Computed values

Q: What does PBEsol give for Ni3Nb (space group Pm-3m)?
A: The net magnetization is 0.11 μ_B/atom.

Task: estimate the MS1 result for AuNi4 (space group R-3m) (under 8 GPa pressure) (remark: doubtful: the cells may be in different spin or electronic states, so their differences needn't come from the stated change).
Answer: net magnetization 0.61 μ_B/atom